Simulation summary

At the hybrid DFT (HSE06) level, Sb_Zn in zinc monoselenide (charge state +1) (remark: from a small supercell, whose images affect the defect strongly) shows a direction-independent on-site spring constant k of antimony of 8.0 eV/Å².